Computed values

| Crystal | Space group | Case | Functional | Phonon frequency at which cumulative κ_lat reaches 50% of the total [cm⁻¹] | Phonon frequency at which cumulative κ_lat reaches 90% of the total [cm⁻¹] |
|---|---|---|---|---|---|
| orthorhombic barium chromium sulfide (Ba2CrS3) | Pnma | temperature: 300 K | r2SCAN+rVV10 | 40 | 113 |
| orthorhombic zinc beryllium oxide (Zn3BeO4) | Pmn21 | temperature: 300 K | DFT-r2SCAN | 69 | 143 |
| orthorhombic cadmium zinc oxide (CdZn3O4) | Pmn21 | temperature: 300 K | DFT-r2SCAN | 55 | 158 |
| tetragonal Cs8Ta6O19 (cesium hexatantalate) | I4/m | temperature: 300 K | DFT-r2SCAN | 23 | 95 |
| orthorhombic ZnBaTe2O7 | Ama2 | temperature: 300 K | DFT-r2SCAN | 54 | 212 |
| half-Heusler NiTiGe | F-43m | temperature: 300 K | DFT-r2SCAN | 108 | 210 |
| tetragonal lutetium pyrogermanate | - | temperature: 600 K | DFT-r2SCAN | 54 | 102 |
| cubic tin nitride (SnN2) | Pa-3 | temperature: 600 K | DFT-r2SCAN | 94 | 207 |
| Ba2Se3 | Cmc21 | at 300 K | r2SCAN+rVV10 | 31 | 114 |
| triclinic potassium tin selenide (K2SnSe3) | P-1 | temperature: 300 K | r2SCAN+rVV10 | 24 | 79 |
| rhombohedral calcium manganese chloride (CaMn3Cl8) | R-3m | temperature: 300 K | r2SCAN+U+rVV10 | 47 | 105 |
| olivine NiMgSiO4 | - | temperature: 300 K | r2SCAN+U | 89 | 204 |